First-principles data

initially bare InP(110), after adsorbing 2.0 HCl per nm², 1.47 nm² cell by r2SCAN+rVV10 (remark: from a provisional projection) → mean ICOHP for Cl-In pairs where the added Cl binds to 1 In -5.29 eV, ICOBI bond index of the Cl–In bonds, averaged over added Cl with In coordination number 1 0.79